According to DFT (PBEsol), Zr$_{3}$NiO in Cmcm (+2.25% biaxial strain in the (010) plane) has a volume of 16 Å3/atom.
At the DFT (PBEsol) level, Rh5Co in P-3m1 (-0.5% biaxial strain in the (0001) plane) shows a lattice constant a of 2.640 angstrom, a cell parameter along the c axis of 12.90 angstrom, a mass density of 12.23 g cm⁻³, an average nearest-neighbour interatomic distance of 2.595 angstrom, a minimum distance from Rh to its nearest neighbors of 2.550 angstrom and a maximum distance from Rh to its first-shell neighbors of 2.689 angstrom.
According to r²SCAN+rVV10, VTi$_{5}$ZrN$_{7}$ in R3m has a mean density of states in a window of roughly ±0.4 eV centred on E$_{F}$ of 0.457 states/eV per atom.
At the rev-vdW-DF2 level, HfSnS$_{4}$ in C2/m (+1.5% biaxial strain in the (100) plane) shows a volume of 23 Å3/atom.
At the GW (G0W0 from HSE06) level, Na$_{2}$ZnF$_{4}$ in I4/mmm shows a theoretical energy band gap of 8.7 eV.
According to TASK, Ba$_{4}$PbSeI$_{2}$ in P2/m has a median optical transition energy of 4.200 eV.
In the lab, GaAsO4 (P3121) shows a formation enthalpy of -240.6 kcal/mol (298 K). According to rSCAN, gallium orthoarsenate (GaAsO$_{4}$) in P2$_{1}$/c has a ΔE$_{f}$ of -1.7 eV/atom.
At the DFT (PBEsol) level, AlGa$_{2}$N$_{3}$ in Cmc2$_{1}$ shows a volume of 11 Å3/atom.
At the BEEF-vdW level, NbIrCuAl in F-43m shows a volume of 15 Å3/atom.
At the MEAM (force field) level, MnCoNi$_{4}$ in Pmmm shows a K$_{0}$ of 189 GPa.
According to DFT (PBEsol), YPd2Tl3 in P6/mmm has a mean density of states in a window of roughly ±0.2 eV centred on E$_{F}$ of 0.455 states/eV per atom, a G$_{Hill}$ of 30.42 GPa, a VRH Young's modulus of 81.86 GPa, an elastic constant C$_{11}$ of 114.0 GPa, an elastic constant C$_{12}$ of 67.63 GPa and an elastic constant C$_{13}$ of 71.19 GPa.
According to hybrid DFT (HSE06), RuCo$_{2}$Pt$_{5}$Ni$_{2}$ in P2/m has a mean density of states in a window of roughly ±0.2 eV centred on E$_{F}$ of 0.335 states/eV per atom, a spin polarization near E$_{F}$ of -5.57 % and a largest on-site spin moment of 2.466 μ_B.